FeNi4Li3O8 [P-1] | r2SCAN+U | site moments (Fe): 3.97 μB
ZrSc3Na3Se8 [R-3m] | r²SCAN | r2SCAN gap without the coupling: 1.35 eV